a single Cu adatom at an A step (with a square microfacet), with Al in every second site of its edge, of Cu(111) by r²SCAN+rVV10 (remark: the added element's arrangement is assumed) => E(step foot) − E(terrace) -0.765 eV